Calculated properties

| Compound | Symmetry | System | Theory | DOS within ~0.4 eV of EF [states/eV per atom] |
|---|---|---|---|---|
| RuRhAl12 | Amm2 | neutral N interstitial, 28-atom cell | LDA | 0.292 |
| GeNi6Ti | P4/mmm | - | r²SCAN | 0.595 |